Simulation summary

transition-state theory on ωB97M-V//r2SCAN+rVV10 run on a-HfO₂ slab with 6.7 surface OH per nm², reaction O-[C3H9Si]* + Hf(NEtMe)4 → O-Hf(NEtMe)3* + [C3H9Si]NEtMe (Hf(NEtMe)4 = tetrakis(ethylmethylamido)hafnium) at a full inhibitor layer of (dimethylamino)trimethylsilane (bound by SiMe3(NMe2) + H* → SiC3H9* + C2H7N; 2.5 per nm²), 1.19 nm² cell, gas at 10 Pa (remark: not checked against measurements; one patch of a glass that a learned potential made; with estimated vibrations) finished: log10 of the net rate per site in s⁻¹, ignoring competing reactions (150 °C) = -28.8, log10 of the net rate per site in s⁻¹, ignoring competing reactions (250 °C) = -24.1, log10 of the net rate per site in s⁻¹, ignoring competing reactions (350 °C) = -20.9
B3LYP-D4/C-PCM run on Si(OH)₃-CH(SiH₃)₂ in an aqueous medium, before any attack on the bond shown by the dash finished: Si-C distance (bond to the leaving group) = 1.846 Å
ωB97M-V//ωB97X-D3(BJ) run on gaseous As(NCO)2, name: bis(isocyanato)arsenic (remark: not checked against measurements) finished: adiabatic electron affinity = 1.92 eV
RPBE//rev-vdW-DF2 run on HN(CH3)2 adsorbed on Si-terminated HfSi(210) (axes b < c < a) (remark: the same calculation in rev-vdW-DF2 missed its lab check) finished: adsorption energy (negative if bound) = -0.79 eV, formation energy (against CH4(g), NH3(g) and H2(g)) = 1.41 eV